Calculated properties

Na2LaAgB2O6 in P21/c was studied in DFT-HSE06, where its ΔEf equals -2.3 eV/atom.
Within DFT-r2SCAN, AuCs2Cl in Fm-3m is found to have a ΔEf of -1.3 eV/atom.
InYN2 in R-3m was studied in DFT-r2SCAN, where its ΔEf equals -0.9 eV/atom.
Mg2Lu3N4 in R-3m was studied in DFT-PBEsol, where its ΔEf equals -1.4 eV/atom.
CrNiO2 in C2/m was studied in DFT-r2SCAN, where its ΔEf equals -1.7 eV/atom.
copper tungsten sulfide in P-42c was studied in r2SCANh, where its ΔEf equals -0.6 eV/atom.
WIrSrKO6 in F-43m was studied in r2SCAN+U, where its ΔEf equals -2.1 eV/atom.
Within DFT-r2SCAN, PaAu2Sn in I4/mmm is found to have a ΔEf of -0.4 eV/atom.